{"compound": "H at an interstitial site in amorphous In-Ga-Zn oxide (In:Ga:Zn = 1:1:4 at. ratio)", "system": "N = 156 atoms, sample 1", "method": "HSE06 + transition-state theory with r²SCAN prefactors", "remark": "a learned potential made the glass; the activation energy is too high, to judge by measurements", "lg(D / cm² s⁻¹) at 100 °C for q = +1": -16.0, "lg(D / cm² s⁻¹) at 200 °C for q = +1": -12.9, "lg(D / cm² s⁻¹) at 300 °C for q = +1": -10.9, "lg(D / cm² s⁻¹) at 400 °C for q = +1": -9.4}
{"compound": "H at an interstitial site in amorphous In-Ga-Zn oxide (In:Ga:Zn = 5:1:6 at. ratio)", "system": "N = 162 atoms, sample 6", "method": "HISS + transition-state theory with r²SCAN prefactors", "remark": "a learned potential made the glass; the activation energy is too high, to judge by measurements", "lg(D / cm² s⁻¹) at 100 °C for q = +1": -16.8, "lg(D / cm² s⁻¹) at 200 °C for q = +1": -13.4, "lg(D / cm² s⁻¹) at 300 °C for q = +1": -11.2, "lg(D / cm² s⁻¹) at 400 °C for q = +1": -9.7}
{"compound": "H at an interstitial site in amorphous In-Ga-Zn oxide (In:Ga:Zn = 2:1:3 at. ratio)", "system": "N = 162 atoms, sample 1", "method": "HISS + transition-state theory with r²SCAN prefactors", "remark": "a learned potential made the glass; the activation energy is too high, to judge by measurements", "lg(D / cm² s⁻¹) at 100 °C for q = +1": -21.3, "lg(D / cm² s⁻¹) at 200 °C for q = +1": -17.1, "lg(D / cm² s⁻¹) at 300 °C for q = +1": -14.4, "lg(D / cm² s⁻¹) at 400 °C for q = +1": -12.4}
{"compound": "H_i in amorphous InGaZnO4 generated with a cooling rate of 270 K/ps", "system": "N = 168 atoms, sample 8", "method": "r²SCAN + transition-state theory", "remark": "a learned potential made the glass; the activation energy is too high, to judge by measurements", "lg(D / cm² s⁻¹) at 100 °C for q = +1": -16.2, "lg(D / cm² s⁻¹) at 200 °C for q = +1": -13.3, "lg(D / cm² s⁻¹) at 300 °C for q = +1": -11.4, "lg(D / cm² s⁻¹) at 400 °C for q = +1": -10.0}
{"compound": "H at an interstitial site in amorphous In-Ga-Zn oxide (In:Ga:Zn = 1:3:6 at. ratio)", "system": "N = 154 atoms, sample 4", "method": "HISS + transition-state theory with r²SCAN prefactors", "remark": "a learned potential made the glass; the activation energy is too high, to judge by measurements", "lg(D / cm² s⁻¹) at 100 °C for q = +1": -17.3, "lg(D / cm² s⁻¹) at 200 °C for q = +1": -13.8, "lg(D / cm² s⁻¹) at 300 °C for q = +1": -11.6, "lg(D / cm² s⁻¹) at 400 °C for q = +1": -10.1}
{"compound": "a-In2O3 with interstitial H", "system": "N = 180 atoms, sample 3", "method": "HSE06 + transition-state theory with r²SCAN prefactors", "remark": "a learned potential made the glass; the activation energy is too high, to judge by measurements", "lg(D / cm² s⁻¹) at 100 °C for q = +1": -18.6, "lg(D / cm² s⁻¹) at 200 °C for q = +1": -15.0, "lg(D / cm² s⁻¹) at 300 °C for q = +1": -12.6, "lg(D / cm² s⁻¹) at 400 °C for q = +1": -11.0}
{"compound": "O-site vacancy in amorphous quaternary In–Ga–Zn–O, In:Ga:Zn = 1:2:1", "system": "N = 171 atoms, sample 4", "method": "r²SCAN + transition-state theory", "remark": "a learned potential made the glass; not checked against measurements; corrected for the glass's own relaxation", "lg(D / cm² s⁻¹) at 100 °C for q = +2": -27.1, "lg(D / cm² s⁻¹) at 200 °C for q = +2": -21.7, "lg(D / cm² s⁻¹) at 300 °C for q = +2": -18.2, "lg(D / cm² s⁻¹) at 400 °C for q = +2": -15.7}
{"compound": "oxygen vacancy in amorphous indium–zinc oxide (In:Zn atomic ratio 5:1)", "system": "N = 174 atoms, sample 7", "method": "HSE06 + transition-state theory with r²SCAN prefactors", "remark": "a learned potential made the glass; not checked against measurements; the highest saddle's energy is only estimated; corrected for the glass's own relaxation", "lg(D / cm² s⁻¹) at 100 °C for q = +2": -13.9, "lg(D / cm² s⁻¹) at 200 °C for q = +2": -11.2, "lg(D / cm² s⁻¹) at 300 °C for q = +2": -9.4, "lg(D / cm² s⁻¹) at 400 °C for q = +2": -8.2}